Relaxed structures from a DFT study of interstitial O near the interface of Hf0.5Zr0.5O2/SiO2 on Si(001)

They can include metastable forms and reference structures, such as a clean host or a free molecule. Learned potentials proposed many of the starting structures, and made any amorphous part.

A periodic cell (H4Hf17O131Si122Zr16, charge -2), relaxed in r2SCAN:
290
Lattice="10.8885 0 0 0 10.8885 0 1.0861 -0.355 38.0228" pbc="T T T"
O 2.878 2.744 0.189
O 8.332 8.13 0.226
Si 9.488 9.274 0.244
Si 4.06 3.868 0.287
Si 1.617 1.74 0.425
Si 2.028 7.051 0.363
Si 4.128 9.399 0.42
Si 7.222 6.975 0.487
Si 7.536 1.802 0.557
Si 9.208 3.587 0.603
Si 0.265 8.152 1.531
Si 2.851 0.061 1.621
Si 8.513 0.028 1.707
Si 5.702 2.789 1.65
Si 3.052 5.475 1.721
Si 5.656 8.201 1.742
Si 8.33 5.391 1.796
Si 0.122 2.772 1.86
Si 4.296 1.39 2.977
Si 9.806 6.805 2.992
Si 1.547 9.536 2.996
Si 7.057 9.584 3.04
Si 1.582 4.17 3.071
Si 4.36 6.816 3.131
Si 9.801 1.303 3.197
Si 6.948 4.112 3.16
Si 5.65 0.035 4.383
Si 2.948 2.749 4.377
Si 8.366 2.714 4.445
Si 0.232 5.5 4.44
Si 2.928 8.199 4.39
Si 8.423 8.175 4.365
Si 5.663 5.476 4.534
Si 0.275 10.843 4.493
Si 1.623 1.382 5.788
Si 6.996 1.372 5.787
Si 4.267 4.092 5.805
Si 9.75 4.102 5.778
Si 7.075 6.847 5.804
Si 1.582 6.856 5.787
Si 9.749 9.507 5.796
Si 4.302 9.555 5.766
Si 8.375 0.003 7.118
Si 0.229 2.737 7.135
Si 5.649 2.739 7.144
Si 2.923 5.481 7.139
Si 5.676 8.2 7.14
Si 2.965 0.03 7.163
Si 8.406 5.46 7.166
Si 0.216 8.169 7.168
Si 4.322 1.393 8.533
Si 9.729 1.37 8.479
Si 1.574 4.125 8.498
Si 7.01 4.095 8.503
Si 4.305 6.822 8.497
Si 9.753 6.818 8.545
Si 1.581 9.541 8.504
Si 7.037 9.556 8.512
Si 11.069 -0.008 9.837
Si 5.698 0.033 9.877
Si 8.357 2.715 9.855
Si 2.964 2.798 9.852
Si 5.655 5.456 9.87
Si 11.107 5.452 9.892
Si 2.958 8.191 9.863
Si 8.372 8.184 9.89
Si 1.569 1.393 11.09
Si 9.693 4.09 11.2
Si 1.596 6.828 11.227
Si 6.988 6.823 11.239
Si 4.354 9.548 11.211
Si 7.027 1.374 11.291
Si 4.323 4.124 11.292
Si 9.716 9.547 11.271
Si 2.973 0.101 12.425
Si 11.07 2.673 12.452
Si 2.971 5.534 12.635
Si 8.34 5.455 12.58
Si 5.667 8.187 12.649
Si 11.119 8.18 12.584
Si 8.332 -0.026 12.69
Si 5.681 2.743 12.674
Si 1.536 4.057 13.74
Si 1.669 9.618 13.761
Si 9.772 1.344 13.927
Si 9.732 6.814 13.919
Si 4.277 1.34 13.959
Si 7.015 4.129 14.052
Si 4.243 6.944 14.099
Si 6.999 9.498 14.141
Si 2.617 2.535 15.119
Si 10.936 5.2 15.094
Si 0.532 0.196 15.158
Si 8.72 2.965 15.226
Si 5.845 5.766 15.345
Si 3.279 8.836 15.272
Si 5.116 10.433 15.254
Si 8.236 7.861 15.422
O 1.555 1.39 15.592
O 9.848 4.084 15.654
O 7.053 6.787 15.748
H 0.849 5.841 16.156
O 8.18 2.17 16.535
O 3.016 3.311 16.477
O 11.144 10.27 16.541
H 5.412 -0.027 16.649
O 5.129 5.379 16.744
O 2.514 8.814 16.742
O 8.948 8.159 16.851
Si 1.233 9.444 17.573
O 6.407 3.449 17.878
O 9.986 5.951 17.893
Si 2.527 3.414 18.035
Si 7.845 2.697 18.053
O 1.014 4.037 18.08
Si 9.774 7.536 18.135
Si 5.312 4.603 18.159
O 11.235 8.238 18.154
O 9.152 3.579 18.434
O 2.571 1.952 18.689
O 3.802 4.236 18.661
Si 10.439 4.575 18.674
O 1.761 10.383 18.756
O 7.464 1.455 18.979
O 6.023 5.517 19.276
O 8.968 7.829 19.503
Si 1.919 0.839 19.673
O 6.139 10.112 19.821
O 8.744 10.377 19.991
Si 7.352 0.32 20.113
O 11.359 1.428 20.102
O 10.691 4.928 20.199
Si 9.012 8.946 20.711
Si 6.316 5.373 20.865
O 2.818 0.555 20.962
O 9.194 2.656 21.055
Hf 5.737 8.937 21.34
Si 10.454 1.746 21.407
O 7.813 5.127 21.398
O 6.046 6.86 21.439
O 5.318 4.225 21.478
O 10.367 8.97 21.484
O 7.148 0.818 21.627
O 3.242 5.739 21.728
O 7.754 8.679 21.785
Zr 9.838 4.522 21.944
O 3.949 8.294 21.908
O 2.926 3.091 22.232
O 1.456 7.67 22.199
Si 3.917 4.361 22.272
O 10.469 0.455 22.41
Si 2.915 7.156 22.435
O 11.029 2.829 22.572
O 5.126 10.409 22.647
O 9.565 6.548 22.665
Hf 3.239 0.963 22.877
Zr 7.643 6.775 23.057
Zr 11.466 9.22 23.121
O 11.534 5.099 23.173
O 2.47 9.942 23.37
Hf 6.628 0.8 23.562
O 4.995 1.991 23.641
O 1.739 1.599 23.947
O 3.892 4.583 23.915
O 6.65 5.152 23.908
O 8.441 1.846 24
O 5.805 7.674 23.993
Hf 1.776 3.744 24.112
O 9.111 4.461 24.11
O 3.284 7.179 24.095
Hf 10.464 1.494 24.212
Zr 4.359 9.171 24.199
Zr 10.393 6.077 24.643
O 11.461 7.878 24.732
O 8.552 7.399 24.828
O 6.362 10.108 24.831
O 10.703 10.503 24.84
Zr 7.589 3.582 25.013
Hf 5.106 5.965 24.994
O 3.832 0.275 25.128
O 11.108 3.085 25.351
O 1.358 5.465 25.54
O 6.628 1.639 25.603
Zr 4.581 2.266 25.751
O 2.753 3.035 25.967
O 5.646 4.048 25.958
Hf 2.113 7.248 26.03
O 3.71 8.729 26.109
O 6.63 6.347 26.453
O 3.797 6.024 26.553
O 9.764 6.061 26.647
O 8.624 9.722 26.58
Zr 6.838 -0.231 26.741
Hf 8.288 7.567 26.794
Hf 10.54 10.351 26.861
O 1.482 0.766 26.952
O 9.937 1.428 26.996
O 8.021 3.729 26.967
O 1.308 9.102 26.969
Zr 3.06 10.462 26.956
Hf 1.02 2.727 27.195
O 4.74 0.904 27.42
O 6.457 8.854 27.628
Zr 6.527 4.914 27.916
O 1.887 6.835 28.126
O 10.004 7.98 28.094
O 7.328 1.092 28.245
O 10.428 3.904 28.244
Hf 8.918 2.473 28.389
O 2.292 3.762 28.415
O 4.941 3.651 28.496
Zr 3.395 5.487 28.521
O 8.061 6.142 28.628
Hf 9.998 5.875 28.724
O 5.222 6.412 28.958
O 2.834 9.684 28.96
O 10.645 10.356 28.964
Zr 0.864 8.504 29.051
Zr 5.642 1.849 29.239
Hf 5.786 8.339 29.445
O 0.951 1.873 29.46
O 7.331 3.416 29.459
O 5.434 10.486 29.779
O 3.757 1.498 29.986
O 11.063 6.934 30.208
O 9.281 1.855 30.327
Hf 2.399 2.964 30.283
O 7.404 8.218 30.443
O 2.936 5.097 30.466
Hf 3.623 10.363 30.602
Zr 10.913 0.502 30.665
O 9.57 4.631 30.836
O 4.442 8.472 31.001
O 0.964 9.359 30.99
O 5.869 2.506 31.337
Zr 7.952 3.238 31.432
O 2.016 0.856 31.72
O 1.084 3.672 31.748
Si 10.607 4.489 32.043
Si 7.733 8.427 32.003
O 3.529 3.364 32.182
O 7.114 4.948 32.159
Hf 11.179 7.852 32.183
O 9.191 7.875 32.303
O 9.916 0.115 32.411
O 2.417 7.222 32.354
O 7.485 9.974 32.393
Zr 2.539 5.181 32.524
Si 4.871 2.603 32.609
O 7.837 1.729 32.745
O 11.246 5.809 32.715
O 3.273 9.845 32.83
O 6.54 7.611 32.851
Si 8.431 0.261 33.011
Hf 4.093 7.958 33.016
Si 2.807 0.482 33.1
O 4.316 1.136 33.06
O 4.771 5.956 33.054
O 9.823 3.586 33.187
Si 6.417 5.958 33.167
O 5.473 3.34 33.95
O 11.237 8.702 34.009
O 1.973 0.786 34.425
O 2.459 5.209 34.52
O 8.265 0.069 34.644
O 7.226 5.846 34.595
Si 10.023 3.444 34.822
O 3.455 7.635 34.917
O 11.543 2.891 35.206
O 8.837 2.513 35.384
O 9.67 4.911 35.407
O 9.298 7.468 35.355
Si 10.799 8.138 35.431
Si 1.992 1.965 35.536
O 3.518 2.561 35.468
Si 5.143 2.822 35.461
Si 2.482 6.473 35.515
Si 7.838 1.255 35.643
O 6.229 1.601 35.647
Si 8.52 6.063 35.552
O 11.867 7.001 35.863
O 5.465 3.829 36.719
O 10.828 9.236 36.682
O 1.896 1.273 37.013
O 2.914 5.897 36.993
O 7.888 6.008 37.062
O 8.178 0.781 37.154
H 5.864 9.619 37.237
H 10.803 3.67 37.314
O 4.128 7.912 37.982

A periodic cell (H4Hf17O131Si122Zr16, charge -2), relaxed in r2SCAN:
290
Lattice="10.8885 0 0 0 10.8885 0 1.0861 -0.355 38.0228" pbc="T T T"
O 2.871 2.737 0.183
O 8.329 8.124 0.227
Si 9.477 9.276 0.248
Si 4.049 3.865 0.285
Si 1.606 1.738 0.421
Si 2.02 7.053 0.365
Si 4.124 9.398 0.425
Si 7.214 6.974 0.49
Si 7.525 1.801 0.558
Si 9.2 3.583 0.605
Si 0.257 8.152 1.533
Si 2.842 0.058 1.619
Si 8.502 0.026 1.709
Si 5.692 2.788 1.651
Si 3.042 5.471 1.72
Si 5.65 8.198 1.747
Si 8.322 5.388 1.796
Si 0.114 2.766 1.86
Si 4.29 1.384 2.978
Si 9.801 6.799 2.993
Si 1.543 9.531 2.997
Si 7.052 9.578 3.046
Si 1.576 4.162 3.071
Si 4.355 6.808 3.131
Si 9.795 1.296 3.197
Si 6.942 4.106 3.161
Si 5.644 0.028 4.386
Si 2.943 2.741 4.379
Si 8.361 2.706 4.445
Si 0.227 5.492 4.441
Si 2.924 8.19 4.389
Si 8.419 8.168 4.369
Si 5.657 5.468 4.536
Si 0.27 10.835 4.494
Si 1.619 1.371 5.79
Si 6.994 1.362 5.788
Si 4.264 4.082 5.807
Si 9.747 4.091 5.778
Si 1.581 6.845 5.787
Si 7.071 6.837 5.807
Si 4.298 9.542 5.766
Si 9.748 9.497 5.8
Si 8.374 -0.006 7.121
Si 0.225 2.725 7.137
Si 5.648 2.728 7.145
Si 2.92 5.47 7.142
Si 5.673 8.188 7.143
Si 2.962 0.015 7.164
Si 8.404 5.447 7.167
Si 0.217 8.156 7.169
Si 4.324 1.376 8.53
Si 9.727 1.357 8.486
Si 1.572 4.11 8.5
Si 7.011 4.079 8.506
Si 4.306 6.805 8.502
Si 9.756 6.801 8.544
Si 1.581 9.525 8.506
Si 7.039 9.542 8.512
Si 11.066 -0.027 9.841
Si 2.965 2.779 9.846
Si 5.703 0.021 9.877
Si 8.356 2.703 9.866
Si 5.659 5.439 9.874
Si 11.104 5.433 9.896
Si 2.959 8.175 9.868
Si 8.377 8.167 9.886
Si 1.572 1.376 11.085
Si 9.69 4.076 11.218
Si 1.592 6.81 11.228
Si 7.003 6.804 11.239
Si 4.364 9.532 11.209
Si 7.031 1.355 11.302
Si 4.328 4.095 11.286
Si 9.713 9.525 11.276
Si 2.978 0.084 12.415
Si 11.07 2.644 12.451
Si 8.342 5.448 12.608
Si 2.973 5.503 12.616
Si 5.69 8.172 12.639
Si 11.112 8.157 12.59
Si 8.332 -0.052 12.703
Si 5.684 2.723 12.685
Si 1.539 4.033 13.728
Si 1.678 9.592 13.741
Si 9.788 1.304 13.935
Si 4.281 1.307 13.961
Si 9.738 6.806 13.96
Si 7.015 4.109 14.073
Si 4.268 6.904 14.052
Si 7.004 9.471 14.167
Si 2.618 2.509 15.104
Si 10.95 5.172 15.1
Si 0.557 0.151 15.168
Si 8.733 2.933 15.218
Si 3.282 8.749 15.22
Si 5.095 10.385 15.258
Si 5.841 5.76 15.36
Si 8.244 7.848 15.488
O 1.558 1.366 15.588
O 9.861 4.052 15.653
O 7.059 6.764 15.776
H 0.875 5.796 16.161
O 8.191 2.133 16.523
O 3.005 3.302 16.454
O 11.213 10.206 16.551
H 5.377 -0.077 16.657
O 2.479 8.59 16.657
O 5.066 5.443 16.75
O 8.914 8.147 16.946
Si 1.304 9.331 17.543
O 6.386 3.495 17.727
O 10.001 5.937 17.882
Si 7.793 2.713 18.005
Si 2.507 3.371 18.012
O 0.987 3.979 18.063
Si 5.273 4.601 18.127
Si 9.781 7.512 18.2
O 11.235 8.228 18.216
O 9.103 3.582 18.423
O 2.562 1.902 18.639
O 3.776 4.201 18.641
O 2.053 10.236 18.634
Si 10.422 4.544 18.652
O 7.325 1.522 18.957
O 5.998 5.443 19.291
Si 1.972 0.701 19.558
O 9.008 7.734 19.61
O 11.31 1.027 19.809
O 6.433 10.066 19.904
Si 7.409 0.472 20.191
O 10.681 4.905 20.175
O 8.965 0.021 20.253
O 2.803 0.546 20.915
Si 10.092 1.036 20.879
Si 6.314 5.209 20.871
O 9.448 2.496 20.999
Si 9.206 8.033 21.214
Hf 5.909 8.838 21.346
O 7.756 4.742 21.368
O 5.203 4.164 21.457
O 6.191 6.72 21.469
O 10.375 9.025 21.514
O 7.023 1.104 21.617
O 3.198 5.764 21.724
Zr 9.818 4.34 21.866
O 4.077 8.249 21.951
O 7.811 8.588 21.961
O 9.366 6.661 22.098
O 2.802 3.12 22.185
O 1.514 7.779 22.167
O 10.64 0.458 22.325
Si 3.821 4.358 22.253
Si 2.94 7.192 22.43
O 5.293 10.325 22.608
Hf 3.161 1.036 22.825
O 11.005 3.03 22.839
Zr 11.529 9.337 23.118
O 11.439 5.296 23.162
Zr 7.576 6.558 23.21
O 2.557 9.98 23.337
Hf 6.576 0.857 23.533
O 4.907 1.986 23.587
O 8.415 1.997 23.948
O 3.789 4.565 23.905
O 8.896 4.862 23.949
O 6.447 4.986 23.876
O 1.735 1.637 23.978
Hf 10.447 1.584 24.048
O 5.836 7.58 24.031
Hf 1.632 3.819 24.097
O 3.284 7.192 24.101
Zr 4.416 9.184 24.167
Zr 10.424 6.156 24.685
O 11.471 7.939 24.703
O 8.626 7.456 24.761
O 6.335 10.131 24.847
O 10.717 10.574 24.799
Zr 7.544 3.623 25.03
Hf 5.003 5.926 25
O 3.834 0.285 25.13
O 10.989 3.139 25.392
O 6.589 1.689 25.542
O 1.319 5.523 25.564
Zr 4.486 2.288 25.695
O 2.679 3.075 25.964
O 5.595 4.037 26.006
Hf 2.119 7.314 26.045
O 3.716 8.755 26.095
O 6.654 6.322 26.379
O 8.628 9.766 26.545
O 3.759 6.046 26.57
O 9.729 6.07 26.642
Zr 6.844 -0.202 26.728
Hf 8.277 7.598 26.76
Hf 10.548 10.423 26.806
O 1.477 0.796 26.947
Zr 3.057 10.492 26.947
O 7.997 3.766 26.959
O 1.293 9.134 26.951
O 9.928 1.459 27.074
Hf 0.971 2.753 27.194
O 4.688 0.991 27.407
O 6.486 8.868 27.605
Zr 6.49 4.956 27.924
O 1.871 6.884 28.127
O 9.963 7.985 28.08
O 7.281 1.152 28.218
O 10.389 3.947 28.265
Hf 8.888 2.519 28.408
O 2.243 3.802 28.425
O 4.891 3.73 28.556
Zr 3.36 5.515 28.55
O 8.014 6.194 28.613
Hf 9.95 5.908 28.742
O 5.201 6.463 28.928
O 10.621 10.368 28.942
Zr 11.711 8.538 29.039
O 2.799 9.71 28.954
Zr 5.596 1.904 29.216
Hf 5.781 8.379 29.43
O 0.917 1.896 29.464
O 7.294 3.466 29.458
O 5.402 10.502 29.728
O 3.73 1.521 29.987
O 11.026 6.965 30.205
O 9.239 1.879 30.333
Hf 2.366 2.986 30.282
O 7.385 8.245 30.448
O 2.906 5.132 30.48
Zr 10.881 0.514 30.649
Hf 3.603 10.381 30.588
O 9.532 4.662 30.841
O 4.436 8.499 30.993
O 0.931 9.381 30.983
O 5.842 2.523 31.332
Zr 7.916 3.257 31.438
O 1.984 0.874 31.711
O 1.054 3.698 31.745
Si 10.575 4.514 32.044
Si 7.706 8.45 32.01
O 3.5 3.385 32.179
O 7.085 4.969 32.163
Hf 11.153 7.877 32.183
O 9.164 7.9 32.31
O 9.884 0.129 32.397
O 2.392 7.242 32.35
O 7.45 9.997 32.397
Zr 2.508 5.2 32.533
Si 4.842 2.619 32.603
O 11.217 5.833 32.715
O 7.809 1.749 32.752
O 3.242 9.861 32.816
O 6.515 7.631 32.854
Si 8.405 0.28 33.008
O 4.286 1.151 33.047
Hf 4.069 7.978 33.009
Si 2.776 0.497 33.088
O 4.746 5.975 33.058
O 9.798 3.605 33.187
Si 6.391 5.978 33.173
O 5.448 3.35 33.946
O 11.216 8.72 34.011
O 1.948 0.798 34.418
O 2.435 5.227 34.525
O 8.253 0.084 34.642
O 7.206 5.864 34.598
Si 10.003 3.458 34.823
O 3.433 7.654 34.913
O 11.524 2.902 35.203
O 8.818 2.527 35.386
O 9.652 4.925 35.407
O 9.279 7.482 35.358
Si 10.779 8.154 35.434
Si 1.972 1.973 35.533
O 3.498 2.57 35.464
Si 5.123 2.829 35.458
Si 2.464 6.493 35.518
Si 7.822 1.266 35.642
O 6.212 1.608 35.641
Si 8.501 6.076 35.554
O 11.849 7.019 35.866
O 5.449 3.833 36.717
O 10.809 9.249 36.686
O 1.881 1.277 37.008
O 2.899 5.909 36.991
O 7.872 6.015 37.064
O 8.161 0.789 37.152
H 5.862 9.616 37.242
H 10.792 3.666 37.314
O 4.125 7.909 37.986

A periodic cell (H4Hf17O131Si122Zr16, charge -2), relaxed in r2SCAN:
290
Lattice="10.8885 0 0 0 10.8885 0 1.0861 -0.355 38.0228" pbc="T T T"
O 2.879 2.694 0.185
O 8.344 8.081 0.244
Si 4.044 3.837 0.303
Si 9.474 9.251 0.272
Si 1.601 1.71 0.419
Si 2.014 7.021 0.373
Si 4.132 9.354 0.425
Si 7.215 6.946 0.511
Si 7.522 1.773 0.555
Si 9.202 3.546 0.611
Si 0.26 8.119 1.542
Si 2.843 0.017 1.605
Si 8.491 -0.007 1.714
Si 5.693 2.75 1.656
Si 3.032 5.432 1.727
Si 8.324 5.346 1.801
Si 5.653 8.162 1.761
Si 0.115 2.726 1.868
Si 4.295 1.332 2.97
Si 9.811 6.75 2.993
Si 1.558 9.486 2.994
Si 1.582 4.112 3.078
Si 4.362 6.757 3.13
Si 7.06 9.533 3.055
Si 9.801 1.247 3.196
Si 6.952 4.056 3.164
Si 5.648 -0.024 4.385
Si 2.952 2.684 4.374
Si 8.37 2.652 4.444
Si 0.234 5.439 4.442
Si 2.934 8.138 4.383
Si 8.429 8.114 4.368
Si 5.665 5.414 4.533
Si 0.28 10.782 4.487
Si 1.633 1.308 5.783
Si 7.008 1.3 5.783
Si 4.279 4.017 5.8
Si 9.761 4.029 5.775
Si 1.599 6.785 5.778
Si 7.085 6.774 5.801
Si 9.769 9.435 5.792
Si 4.311 9.478 5.761
Si 0.239 2.656 7.129
Si 5.662 2.661 7.136
Si 2.937 5.404 7.13
Si 5.687 8.12 7.134
Si 8.393 10.816 7.108
Si 2.974 -0.055 7.152
Si 8.417 5.379 7.159
Si 0.237 8.089 7.159
Si 4.345 1.294 8.512
Si 9.747 1.284 8.478
Si 1.594 4.037 8.482
Si 7.033 4.001 8.495
Si 4.33 6.726 8.492
Si 9.783 6.724 8.526
Si 1.601 9.451 8.498
Si 7.067 9.465 8.493
Si 2.985 2.695 9.819
Si 11.082 10.781 9.831
Si 5.736 -0.057 9.852
Si 8.375 2.623 9.859
Si 11.122 5.347 9.879
Si 5.685 5.353 9.863
Si 2.982 8.094 9.851
Si 8.406 8.084 9.861
Si 1.589 1.302 11.062
Si 9.713 3.991 11.21
Si 1.613 6.721 11.2
Si 7.056 6.706 11.214
Si 4.411 9.441 11.171
Si 7.058 1.264 11.295
Si 4.361 3.984 11.26
Si 9.726 9.44 11.262
Si 3.028 0.008 12.347
Si 11.078 2.549 12.444
Si 2.996 5.386 12.558
Si 8.377 5.354 12.616
Si 5.755 8.079 12.593
Si 11.124 8.061 12.559
Si 5.715 2.622 12.685
Si 8.347 10.74 12.705
Si 1.733 9.5 13.63
Si 1.565 3.937 13.695
Si 4.31 1.182 13.94
Si 9.81 1.194 13.945
Si 4.354 6.752 13.939
Si 9.778 6.713 13.971
Si 7.062 3.992 14.086
Si 7.033 9.356 14.177
Si 3.302 8.528 15.048
Si 0.624 0.022 15.094
Si 2.647 2.405 15.051
Si 10.999 5.073 15.096
Si 5.076 10.222 15.233
Si 8.783 2.829 15.264
Si 5.878 5.65 15.346
O 1.574 1.271 15.534
Si 8.287 7.733 15.525
O 9.905 3.965 15.662
O 7.084 6.661 15.795
H 0.909 5.678 16.176
O 2.368 8.107 16.345
O 3.042 3.25 16.366
O 11.309 9.995 16.43
O 8.285 2.099 16.632
H 5.335 10.638 16.639
O 5.044 5.338 16.706
O 8.963 8.006 16.994
Si 1.432 9.045 17.315
O 6.686 3.724 17.768
Si 2.624 3.19 17.947
O 10.092 5.847 17.999
Si 7.966 2.778 18.093
O 1.179 3.942 18.121
Si 5.357 4.59 18.12
O 2.56 9.912 18.084
O 11.347 8.114 18.194
O 2.52 1.633 18.311
Si 9.874 7.435 18.252
O 9.383 3.427 18.555
O 3.961 3.889 18.606
Si 10.634 4.479 18.739
Si 2.269 0.25 19.133
O 7.356 1.744 19.143
O 5.871 5.605 19.262
O 0.707 -0.118 19.483
O 9.139 7.75 19.68
O 6.856 10.231 20.017
O 9.312 0.613 20.262
O 10.863 4.849 20.266
Si 7.691 0.716 20.35
O 3.172 0.232 20.454
Si 10.85 0.779 20.633
O 1.005 2.04 20.627
Si 6.459 5.38 20.774
O 7.94 4.803 20.969
Si 9.245 8.114 21.283
Hf 6.032 8.994 21.319
O 6.41 6.871 21.422
O 5.457 4.362 21.527
O 10.365 9.167 21.579
O 3.321 5.826 21.716
O 7.342 1.231 21.817
O 3.297 3.056 21.794
Zr 9.794 4.617 21.903
O 4.17 8.367 21.94
Hf 2.359 1.334 21.977
O 1.597 7.82 22.132
O 7.89 8.719 22.056
O 11.228 0.424 22.233
Si 4.006 4.417 22.199
O 9.402 6.786 22.232
O 9.908 2.743 22.309
Si 3.053 7.273 22.392
O 5.549 10.394 22.627
Zr 0.743 9.36 23.132
O 2.561 10.266 23.19
O 11.352 5.057 23.301
Zr 7.543 6.823 23.378
O 1.579 2.24 23.649
Hf 6.727 0.929 23.684
Hf 10.458 1.786 23.938
O 5.581 2.489 23.888
O 3.774 4.582 23.858
O 6.393 5.221 23.853
O 8.789 4.999 24.012
O 3.304 7.282 24.072
O 5.835 7.776 24.068
Zr 4.367 9.478 24.078
O 8.41 1.976 24.297
Hf 1.813 4.072 24.462
O 10.656 -0.125 24.713
O 11.473 7.958 24.699
Zr 10.338 6.186 24.819
O 8.669 7.609 24.882
Zr 7.353 3.679 24.982
Hf 4.992 6.108 25.015
O 6.198 10.253 25.012
O 3.795 0.503 25.145
O 10.959 3.206 25.405
O 1.266 5.637 25.714
Zr 4.559 2.323 25.756
O 6.592 1.719 25.944
O 5.527 4.21 26.014
O 3.637 8.925 26.016
O 2.683 3.13 26.089
Hf 2.108 7.479 26.077
O 6.601 6.461 26.391
O 3.704 6.166 26.562
O 8.602 9.854 26.611
O 9.684 6.122 26.713
Hf 10.506 10.566 26.744
Zr 6.802 -0.123 26.886
O 1.419 0.891 26.894
O 7.907 3.858 26.941
Hf 8.221 7.71 26.883
O 1.199 9.226 26.935
Zr 3.019 10.622 26.951
O 9.894 1.559 27.164
Hf 0.873 2.815 27.281
O 4.632 0.996 27.513
O 6.492 8.876 27.7
Zr 6.421 5.021 27.903
O 1.885 7.041 28.15
O 9.878 8.011 28.182
O 10.302 4.018 28.32
Hf 8.766 2.618 28.404
O 7.256 1.146 28.46
O 4.822 3.758 28.525
O 2.134 3.928 28.468
Zr 3.296 5.606 28.558
O 7.93 6.263 28.64
Hf 9.859 5.961 28.848
O 5.136 6.506 28.939
O 2.717 9.814 28.938
O 10.573 10.447 28.916
Zr 11.641 8.625 29.047
Zr 5.534 1.974 29.271
O 0.923 1.949 29.434
O 7.215 3.575 29.484
Hf 5.73 8.403 29.495
O 5.33 10.505 29.773
O 3.687 1.576 30.053
O 11.016 7.019 30.241
O 9.237 2.023 30.342
Hf 2.338 3.063 30.299
O 2.921 5.199 30.499
O 7.332 8.243 30.509
Zr 10.824 0.6 30.62
Hf 3.528 10.415 30.597
O 9.467 4.785 30.873
O 4.34 8.518 31.017
O 11.77 9.454 30.983
O 5.788 2.601 31.363
Zr 7.865 3.333 31.453
O 1.909 0.941 31.727
O 0.998 3.793 31.71
Si 10.525 4.596 32.06
Si 7.661 8.497 32.059
O 3.436 3.442 32.215
O 7.041 5.039 32.193
Hf 11.117 7.951 32.203
O 9.828 0.174 32.357
O 2.336 7.309 32.391
O 9.127 7.964 32.353
O 7.393 10.052 32.4
Zr 2.459 5.271 32.54
Si 4.782 2.678 32.63
O 7.769 1.805 32.743
O 11.17 5.901 32.751
O 3.182 9.918 32.827
O 6.468 7.696 32.919
Si 8.361 0.334 32.993
Hf 4.019 8.04 33.047
Si 2.715 0.556 33.093
O 4.227 1.207 33.062
O 4.698 6.037 33.079
O 9.768 3.654 33.19
Si 6.342 6.036 33.211
O 5.405 3.396 33.969
O 11.18 8.769 34.042
O 1.897 0.839 34.431
O 2.402 5.253 34.528
O 8.234 0.128 34.625
O 7.161 5.902 34.629
Si 9.974 3.495 34.828
O 3.387 7.686 34.945
O 11.493 2.941 35.214
O 8.788 2.562 35.388
O 9.623 4.959 35.414
O 9.24 7.513 35.379
Si 1.939 2.006 35.549
O 3.467 2.598 35.484
Si 5.093 2.851 35.475
Si 2.424 6.509 35.533
Si 10.744 8.177 35.454
Si 7.799 1.295 35.64
O 6.187 1.631 35.639
Si 8.467 6.104 35.572
O 11.807 7.029 35.874
O 5.431 3.84 36.741
O 10.789 9.257 36.716
O 1.855 1.292 37.015
O 2.859 5.898 36.994
O 8.148 0.792 37.139
O 7.849 6.013 37.083
H 5.878 9.562 37.241
H 10.792 3.632 37.321
O 4.142 7.856 37.992
